Calculated properties

With vdW-DF-C09, we obtain for MoReS4 (space group P-6m2) (at 6 GPa) a V/N of 15.8 Å^3/atom. Calculations on SnReSe4 (space group P-6m2) with rev-vdW-DF2 yield a V/N of 23.0 Å^3/atom.